DFT results

hydroxylated α-Al2O3(0001), with 15.3 bridging OH per nm², surface O atom (bonded to H and Al, and to Ta of the adsorbate; donating 2 H bonds to O; 0.3 Å above the adsorbate-free surface's top heavy atom) beside intact adsorbed Ta(OEt)5, coverage 0.73 per nm²
functional: HSE06 ΔSCF on r²SCAN+rVV10 geometries
remark: its lab check passed, but had no case like this
BE(O 1s) relative to E_vac of the surface prior to adsorption (single-line experimental calibration): 536.05 eV
O 1s relative binding energy (substrate line set to zero): 1.90 eV

otherwise H-covered Si(001) with a (2×1) reconstruction, reaction GeCl4(g) → GeCl3* + Cl* (dissociative adsorption) at neighbouring atoms of two dimers in one row (bare Si and bare Si), lateral cell area of 2.36 nm²
functional: r²SCAN+rVV10
remark: this method missed its lab check on barriers; a lower path may exist
ΔE‡ (from the adsorbed state): 0.17 eV
saddle-point energy relative to the separated reactants: -0.20 eV
ΔE‡_rev: 3.09 eV
E_a,overall (largest energy increase from any state to a later one): 0.17 eV

clean (0001) surface of ruthenium, band of the skeletal bend at CH bonded to two C, Pt and Ru (the lower in wavenumber of 2 such; one mode per cell) at the reacting site after the step Pt(MeCp)Me3 → C9H15Pt* + H* (Pt(MeCp)Me3 dissociates at a C-H bond of the ring's methyl), A_cell = 1.0 nm²
functional: r²SCAN+rVV10
remark: such values missed their lab check in r2SCAN+rVV10; the product may have lower forms
harmonic frequency: 463 cm⁻¹
harmonic freq. (deuterated, H → D): 448 cm⁻¹

β-Si3N4(0001) with 6.0 OH and 6.0 NH per nm², after replacing 2.0 OH per nm² by Br, reaction OH(surface) + HBr(g) → Br(surface) + H2O(g), 1.50 nm² cell
functional: HSE06//r²SCAN+rVV10
remark: not checked against measurements; the starting surface has a lower form
cumulative average reaction energy up to this coverage, starting from zero: 0.36 eV
mean differential reaction energy over the coverage step from 0.7 per nm² to this coverage: 0.33 eV

the first transition state in the aqueous cleavage of the Si-Ge bond of Si(GeH3)(SiH3)(OH)-GeH3 (a cluster model of SiGe) by HF2⁻, 3 further explicit waters, etchant at 1 mol/L, associative path; at this point: Si-F forms and 2 H transfers
functional: ωB97M-V/SMD//B3LYP-D4
Wiberg bond index of the Si–Ge bond to the leaving group: 0.85
IAO atomic charge at the Si centre: 0.71 e
IAO atomic charge on the departing Ge atom: 0.08 e
Wiberg index of the developing Si···F bond: 0.17

vitreous ZnSnO₃, reaction Zn-O + NH3 → Zn-NH2 + H-O of one molecule with one Zn-O bond, FS, typical bond of 1.91 Å, Zn bonded to 4 O, leaving O to 2 Zn and 1 Sn at 103° and 117° to it
functional: r²SCAN+rVV10
remark: a learned potential made the glass; other bonds change too
Bader charge on the attacked Zn atom: 1.24 e
net atomic charge of the leaving O from Bader analysis: -1.27 e
q_Bader(N of the molecule): -1.34 e
Bader charge on the transferred H atom: 0.62 e

amorphous Ga-Zn oxide (Ga:Zn = 1:2), Ga atom (neighbours O at 1.85, 1.87 and 1.91 Å; H at 1.58 Å; nearest metal Zn at 2.96 Å; 1.58 Å from the defect) at an O vacancy holding two H (charge +2; as one H on metal and a hydroxyl; the missing O was bonded to 1 Ga and 3 Zn; nearest metals Ga at 1.7 Å, Zn at 2.3 Å, Zn at 2.8 Å, Zn at 3.0 Å and Zn at 3.4 Å)
functional: r²SCAN
remark: not checked against measurements; a learned potential made the glass; without the cell's charged background, about 0.2 eV higher per unit of positive charge; with the core hole its sign may differ
Ga 1s XPS binding energy shift (initial-state approximation) referenced to the mean of all Ga sites in the defect-free film: 0.15 eV
ΔE_B(Ga 1s, initial state) with respect to the same site in the defect-free cell: 0.21 eV

gas-phase protolysis Pt(CH3)3Cp + HBr → Pt(CH3)3Br + CpH
functional: PBE0-D3(BJ)//ωB97X-D3(BJ)
remark: the same calculation in ωB97M-V missed its lab check on activation energies
298 K activation enthalpy for the singlet channel measured from the separated-reactant asymptote: 58.4 kJ mol⁻¹